{"compound": "HfSnGe2O8", "space_group": "I-4", "method": "DFT (PBE)", "m_e* [m0]": 0.29}
{"compound": "ZrHf2N4", "space_group": "R3m", "system": "O_{N} center (site 3 of 4), dopant: O, 6.25%", "method": "optB86b-vdW", "calculated maximum bandgap in the neighbourhood of the Fermi energy [eV]": 0.795, "calculated HOMO-LUMO gap [eV]": 0.000}
{"compound": "Zr3Ag", "space_group": "P4/mmm", "system": "Cd substituting for Ag, under -1% of biaxial strain in the (001) plane, 1 in 8", "method": "DFT (r2SCAN)", "remark": "doubtful: it includes the strain energy of another functional's geometry", "substitution energy E_sub [eV]": -0.50}
{"compound": "ScTlSe2", "space_group": "R-3m", "system": "(11-20) slab, 3.9-Å-thick slab", "method": "DFT (PBE)", "E_vac − E_CBM [eV]": 3.49}
{"compound": "nickel monosilicide", "system": "(100) thin film, ≈10 Å thick, Si → Ge substitution at the outermost Si sites", "method": "DFT-LDA", "DOS near E_F (about ±0.2 eV) [states/eV per atom]": 0.415}
{"compound": "Cu3Sn", "space_group": "P63/mmc", "method": "DFT (PBE)", "DOS near E_F (about ±0.2 eV) [states/eV per atom]": 0.267}
{"compound": "CsKSe", "space_group": "F-43m", "system": "(110) slab, 11.3-Å-thick slab", "method": "DFT (PBEsol)", "ionization energy [eV]": 3.31}
{"compound": "NbMo2", "space_group": "P-3m1", "method": "PW91", "remark": "doubtful", "mean Fermi speed [10⁵ m/s]": 7.353}
{"compound": "Pb2SSe", "space_group": "R-3m", "system": "neutral S_{Pb} center, supercell of 28 atoms", "method": "DFT-LDA", "calculated HOMO-LUMO gap [eV]": 0.188}
{"compound": "TiRuO4", "space_group": "P-421m", "system": "N_{O} center (next to 1 Ru and 2 Ti), dopant: N, 12.5%", "method": "SCAN", "DOS near E_F (about ±0.4 eV) [states/eV per atom]": 0.487}
{"compound": "lead selenide", "system": "two-dimensional crystal", "method": "DFT (r2SCAN)", "ionization energy [eV]": 4.62}
{"compound": "2H-tin disulfide", "space_group": "P-3m1", "system": "two-dimensional crystal, 2-layer stack", "method": "r2SCAN+D3(BJ)", "ionization energy [eV]": 7.07, "expt.": "SnS2 (P-3m1): ionisation energy 6.44 eV (single crystal, 300 K, slight surface contamination, possible band bending, XPS)"}